formula	functional	remark	common logarithm of the desorption rate coefficient k_des in s⁻¹ at 200 °C	common logarithm of the desorption rate coefficient k_des in s⁻¹ at 300 °C	common logarithm of the desorption rate coefficient k_des in s⁻¹ at 400 °C
CH3CHCH2 on Ir(211)	detailed balance with unit sticking on rev-vdW-DF2	this method missed its lab check on binding energies	-3.5	0.1	2.6
Si-terminated MoSi2(10-11) slab (hexagonal bulk structure) with SiBr4 adsorbed	detailed balance with unit sticking on r2SCAN+rVV10//rev-vdW-DF2	the same calculation in rev-vdW-DF2 missed its lab check on binding energies	11.4	12.2	12.8